Computed values

When SrCu5P2 [Immm] is calculated with r²SCAN, the spectral reflectance R(λ) at 450 nm is 40 %, the spectral reflectance R(λ) at 550 nm is 32 %, the spectral reflectance R(λ) at 633 nm is 25 % and the spectral reflectance R(λ) at 650 nm is 25 %.
We ran r²SCAN on ZnZr8N4 [I4/m] and found that its spectral reflectance R(λ) at 450 nm is 45 %, its spectral reflectance R(λ) at 550 nm is 50 %, its spectral reflectance R(λ) at 633 nm is 53 % and its spectral reflectance R(λ) at 650 nm is 53 %.
We ran r²SCAN on CrFePt2 [I-4m2] and found that its spectral reflectance R(λ) at 450 nm is 58 %, its spectral reflectance R(λ) at 550 nm is 60 %, its spectral reflectance R(λ) at 633 nm is 62 % and its spectral reflectance R(λ) at 650 nm is 63 %.
We ran r²SCAN on TaIr [Pmma] and found that its spectral reflectance R(λ) at 450 nm is 51 %, its spectral reflectance R(λ) at 550 nm is 51 %, its spectral reflectance R(λ) at 633 nm is 51 % and its spectral reflectance R(λ) at 650 nm is 51 %.
We ran r²SCAN on ScRh2Bi [Fm-3m] and found that its spectral reflectance R(λ) at 450 nm is 51 %, its spectral reflectance R(λ) at 550 nm is 44 %, its spectral reflectance R(λ) at 633 nm is 45 % and its spectral reflectance R(λ) at 650 nm is 46 %.
We ran r²SCAN on VMnCo2 [Fm-3m] and found that its spectral reflectance R(λ) at 450 nm is 66 %, its spectral reflectance R(λ) at 550 nm is 63 %, its spectral reflectance R(λ) at 633 nm is 60 % and its spectral reflectance R(λ) at 650 nm is 60 %.
When TaMn3Rh4 [P4/mmm] is calculated with r²SCAN, the spectral reflectance R(λ) at 450 nm is 50 %, the spectral reflectance R(λ) at 550 nm is 55 %, the spectral reflectance R(λ) at 633 nm is 59 % and the spectral reflectance R(λ) at 650 nm is 59 %.
We ran r²SCAN on HfAuZn3 [Pnma] and found that its spectral reflectance R(λ) at 450 nm is 58 %, its spectral reflectance R(λ) at 550 nm is 59 %, its spectral reflectance R(λ) at 633 nm is 59 % and its spectral reflectance R(λ) at 650 nm is 59 %.